First-principles data

Crystal & Symmetry & Functional & Effective mass of electrons [m_e] \\
\hline
monoclinic Cs$_{3}$TmSc$_{2}$Te$_{6}$ & C2/m & r2SCAN+rVV10 & 0.56 \\
triclinic Ba$_{2}$Zn$_{7}$F$_{18}$ & P$\bar{1}$ & r²SCAN & 0.50 \\